Simulation summary

When the reaction O-[C3H9Si]* + Ni(dmap)2 → O-Ni(dmap)* + [C3H9Si]dmap (Ni(dmap)2 = bis(1-dimethylamino-2-propoxo)nickel) at a full inhibitor layer of (dimethylamino)trimethylsilane (bound by SiMe3(NMe2) + H* → SiC3H9* + C2H7N; 2.8 per nm²), less one molecule per cell, on amorphous SiO2 with 4.1 OH per nm² (1.45 nm² cell, gas at 10 Pa) is calculated with transition-state theory on rev-vdW-DF2//r²SCAN+rVV10 (remark: not checked against measurements; its electronic state is in doubt; one patch of a glass that a learned potential made; the slab has a lower form; with estimated vibrations), the log10 of the net rate per site in s⁻¹, ignoring competing reactions (150 °C) is -31.3, the log10 of the net rate per site in s⁻¹, ignoring competing reactions (250 °C) is -26.4 and the log10 of the net rate per site in s⁻¹, ignoring competing reactions (350 °C) is -23.0. We ran transition-state theory on rev-vdW-DF2//r²SCAN+rVV10 on the reaction Co(CO)3(NO) → Co(CO)3* + NO* on pristine (100) surface of TiN (1.16 nm² surface unit cell, gas-phase pressure of 10 Pa) (remark: this method missed its lab check on sticking probabilities; its electronic state is in doubt; the adsorbed molecule has a nearly broken bond; the product can fall back, so it assumes a further step that takes 1 s; the saddle may be that of another motion; with estimated vibrations) and found that its log10 of the net rate per site in s⁻¹, ignoring competing reactions (150 °C) is 0.2, its log10 of the net rate per site in s⁻¹, ignoring competing reactions (250 °C) is 2.8, its log10 of the net rate per site in s⁻¹, ignoring competing reactions (350 °C) is 3.2 and its log10 of the net rate per site in s⁻¹, ignoring competing reactions (450 °C) is 0.8. When the reaction O-H* + Si3H8 → O-SiH2(SiH3)* + SiH4 on amorphous HfO2 with 6.7 OH per 100 Å² of surface (1.19 nm² surface unit cell, gas-phase pressure of 10 Pa) is calculated with transition-state theory on HSE06-D3(BJ)//r²SCAN+rVV10 (remark: r2SCAN+rVV10 missed its lab check on sticking probabilities; one patch of a glass that a learned potential made; with estimated vibrations), the log10 of the net rate per site in s⁻¹, ignoring competing reactions (150 °C) is -2.9, the log10 of the net rate per site in s⁻¹, ignoring competing reactions (250 °C) is -2.8, the log10 of the net rate per site in s⁻¹, ignoring competing reactions (350 °C) is -2.7 and the log10 of the net rate per site in s⁻¹, ignoring competing reactions (450 °C) is -2.6. We ran transition-state theory on r²SCAN+rVV10 on the reaction [C7H5O2]* + MoCl5 → Cl* + [C7H5O2]MoCl4* at a full inhibitor layer of benzoic acid (bound by PhCOOH + OH* → C7H5O2* + H2O; 4.5 per nm²), less one molecule per cell, on amorphous Al2O3 with 7.2 OH per 100 Å² of surface (1.11 nm² surface unit cell, gas-phase pressure of 10 Pa) (remark: not checked against measurements; a chelated product may be lower; a product has no bond to the surface, and might desorb; from a constrained structure, not a true saddle; one patch of a glass that a learned potential made; other bonds change too; the product can fall back, so it assumes a further step that takes 1 s; the slab has a lower form; with estimated vibrations) and found that its log10 of the net rate per site in s⁻¹, ignoring competing reactions (250 °C) is -17.1, its log10 of the net rate per site in s⁻¹, ignoring competing reactions (400 °C) is -16.4 and its log10 of the net rate per site in s⁻¹, ignoring competing reactions (550 °C) is -15.9. We ran transition-state theory on rev-vdW-DF2//r²SCAN+rVV10 on the reaction MoO2Cl2 → MoO2Cl* + Cl* at a full inhibitor layer of butanethiol (bound by BuSH → C4H9S* + ½ H2; 5.0 per nm²) on Mo(110), with half a layer of O in threefold hollows (2×1) (1.82 nm² cell, gas at 10 Pa) (remark: not checked against measurements; from a constrained structure, not a true saddle; the inhibitors move aside, over an unknown barrier; the product can fall back, so it assumes a further step that takes 1 s; the top may be a constrained point on the way into the layer; with estimated vibrations) and found that its log10 of the net rate per site in s⁻¹, ignoring competing reactions (250 °C) is -17.7, its log10 of the net rate per site in s⁻¹, ignoring competing reactions (400 °C) is -17.0 and its log10 of the net rate per site in s⁻¹, ignoring competing reactions (550 °C) is -16.6. When the reaction [C4H9S]* + Ru(tmm)(CO)3 → [C4H9S]Ru(tmm)(CO)2* + CO (Ru(tmm)(CO)3 = tricarbonyl(trimethylenemethane)ruthenium) at a full inhibitor layer of butanethiol (bound by BuSH → C4H9S* + ½ H2; 5.9 per nm²) on bare Cu(100) surface (1.01 nm² surface unit cell, gas-phase pressure of 10 Pa) is calculated with transition-state theory on rev-vdW-DF2//r²SCAN+rVV10 (remark: not checked against measurements; from a constrained structure, not a true saddle; the final products' energy is unknown; with estimated vibrations), the log10 of the net rate per site in s⁻¹, ignoring competing reactions (150 °C) is -75.6, the log10 of the net rate per site in s⁻¹, ignoring competing reactions (250 °C) is -61.3 and the log10 of the net rate per site in s⁻¹, ignoring competing reactions (350 °C) is -51.6. We ran transition-state theory on HSE06-D3(BJ)//r²SCAN+rVV10 on the reaction [C6H5O]* + Hf(NMe2)4 → NMe2* + [C6H5O]Hf(NMe2)3 (Hf(NMe2)4 = tetrakis(dimethylamido)hafnium) at a full inhibitor layer of phenol (bound by phenol → C6H5O* + H*; 1.7 per nm²), less one molecule per cell, on amorphous Si3N4 film surface with NH2 and NH site densities of 4.3 and 4.3 nm⁻², respectively (1.16 nm² surface unit cell, gas-phase pressure of 10 Pa) (remark: not checked against measurements; from a constrained structure, not a true saddle; its edge-sharing tetrahedra may be unusually reactive; one patch of a glass that a learned potential made; the slab has a lower form; with estimated vibrations) and found that its log10 of the net rate per site in s⁻¹, ignoring competing reactions (150 °C) is -7.9, its log10 of the net rate per site in s⁻¹, ignoring competing reactions (250 °C) is -7.6 and its log10 of the net rate per site in s⁻¹, ignoring competing reactions (350 °C) is -7.3. We ran transition-state theory on optB88-vdW//r²SCAN+rVV10 on the reaction MoF6 → MoF5* + F* at a full inhibitor layer of aniline (bound by aniline → C6H6N* + ½ H2; 2.7 per nm²), less one molecule per cell, on bare W(110) surface (1.48 nm² surface unit cell, gas-phase pressure of 10 Pa) (remark: not checked against measurements; an unconfirmed saddle; the product can fall back, so it assumes a further step that takes 1 s; with estimated vibrations) and found that its log10 of the net rate per site in s⁻¹, ignoring competing reactions (250 °C) is 0.8, its log10 of the net rate per site in s⁻¹, ignoring competing reactions (400 °C) is 0.6 and its log10 of the net rate per site in s⁻¹, ignoring competing reactions (550 °C) is 0.5.